Crystal & Symmetry & Case & Method & Remark & Result \\
\hline
tetragonal LiLaBi₂ & #129 & r2SCAN structure & r2SCAN + Boltzmann transport with a constant mean free path & this method missed its lab check; without dispersion, so weakly bound layers or chains may lie too far apart; the bands' parts of the mean Hall coefficient nearly cancel, so unequal scattering could change even its sign; so anisotropic that a polycrystal's value can lie far from the mean & apparent carrier density from the size of the mean Hall coefficient at 295 K 9.64 ×10²² cm⁻³; Hall mobility at 295 K per nm of mean free path 0.234 cm²/(V s) \\
fcc Rh(111) roughened by 0.5 monolayer of its own atoms on random lattice sites & - & mean of 2 samples, 100 Å² surface cell & LAK + Boltzmann transport & the same calculation in r2SCAN missed its lab check & diffuseness 1 - p of electron scattering (share of drift momentum lost, 0 if specular) 0.916; added resistivity times thickness per surface of a thick film 4.74 μΩ cm nm \\
gas-phase dissociative electron attachment e⁻ + Si(nPr)(OMe)3 → Si(nPr)(OMe)2⁻ + OCH3 & - & - & ωB97M-V//ωB97X-D3(BJ) & not checked against measurements & thermochemical threshold energy at 0 K 3.97 eV \\
interstitial hydrogen in low-density amorphous InGaZnO₄ (5.24 g/cm³) & - & mean over sites & HISS & a learned potential made the glass; leaves out levels buried in the valence band, so may be too shallow & filled Kohn-Sham level of H relative to the conduction band minimum (charge -1) -2.87 eV \\
a-In–Ga–Zn–O with cation ratio In:Ga:Zn = 3:2:1 & - & O atom (neighbours Zn at 1.99 Å (which has 4 O), In at 2.16 Å (5 O), In at 2.17 Å (6 O), In at 2.46 Å (3 O); 2.4 Å from the defect) at an O vacancy (charge 0; the missing O was bonded to 3 In and 1 Ga; nearest metals In at 1.4 Å, Ga at 2.1 Å, In at 2.3 Å, In at 2.6 Å and Zn at 3.3 Å) & r²SCAN & such values missed their lab check; a learned potential made the glass; it may ionize in a larger cell; the sign means little, as η is near 1 & quadrupole coupling C_Q of ¹⁷O -2.19 MHz; field-gradient asymmetry η 0.97 \\
BH adsorbed on Pt(111) & - & 1.29 nm² cell & r2SCAN+rVV10//rev-vdW-DF2 & the surface itself rearranges & mean formation energy per adsorbate (17.1 per nm², against BH3(g) and H2(g)) -1.62 eV \\
the reaction SiH2Cl2* → SiH2Cl* + Cl* on Mo(321) & - & - & rev-vdW-DF2 & this method missed its lab check; it probably has a faster way to split; the saddle is mainly another motion than the bond's breaking; further bonds break past the saddle & activation barrier from the adsorbed reactant 0.06 eV; energy of the transition state relative to the gas-phase reactant -0.77 eV \\
C at the asymmetric 70° grain boundary (10 -6 -4 1)/(8 -6 -2 -9) in hcp Ru & - & lowest arrangement found, 1.99 solute atoms per nm² & r²SCAN & the solute changed the boundary's structure; a lower structure may exist & shortest C-Ru distance 2.00 Å; mean Bader charge of the C solute atoms -0.83 e; mean Voronoi volume of the C solute atoms 10.4 Å³ \\